Calculated properties

We ran HSE06+D3(BJ) on At2BrCl5 in Cm, #8 (remark: doubtful: it relaxed to a cell whose proportions differ from the given one's by over 8%) and found that its computed band gap is 2.32 eV.
When Ti5As3 in P63/mcm, #193 is calculated with PBEsol, the density of states within about 0.4 eV of the Fermi level is 0.911 states/eV per atom.